Simulation summary

4-layer MoS₂ slab with the stacking sequence AbA BcB AbA BcB, bottom-up stacking notation, uppercase anions, clamped-ion calculation with symmetric dual-gate doping and 300 K carriers, vacuum potentials extrapolated to the plane halfway between the outermost atoms and taken as top minus bottom; DFT (LDA) (remark: the same calculation in r2SCAN+rVV10 missed its lab check); potential jump when doped with 3×10¹³ e⁻/cm² -60.8 mV
4-layer stack of H-MoTe2 in AbA BcB AbA BcB stacking, bottom-up stacking notation, uppercase anions, clamped-ion calculation with symmetric dual-gate doping and 300 K carriers, vacuum potentials extrapolated to the plane halfway between the outermost atoms and taken as top minus bottom; DFT (LDA) (remark: the same calculation in r2SCAN+rVV10 missed its lab check); potential jump when doped with 3×10¹³ e⁻/cm² -53.7 mV